Computed values

1. MgCdSSe (P3m1), (11-20) surface, 6.3 Å film: HSE06@PBE calculated smallest direct gap 3.094 eV
2. Ga₂NP(112̄0) slab (P3m1), 5.3 Å film: DFT (r2SCAN) calculated smallest direct gap 1.571 eV
3. GaAlAs₂(010) slab (Cm), 4.0 Å film: HSE06@PBE calculated smallest direct gap 2.553 eV
4. PAsO₄ (Pnma), 2D sheet, 2 layers: HSE06@PBE calculated smallest direct gap 6.130 eV